Simulation summary

Formula  Space group  Case  Method  Result
Mg3Y6Al2In  Immm  -  r2SCAN  lattice constant a 5.240 Å; lattice constant b 7.427 Å; lattice constant c 15.73 Å; density 4.205 g/cm³; mean distance to the nearest neighbour 3.186 Å
ordered Cd₀.₇₅Zn₀.₂₅Se₀.₇₅Te₀.₂₅  Cm  uniaxial strain ε = +1.5% along [100]  r2SCAN  volume 28.9 Å³ per atom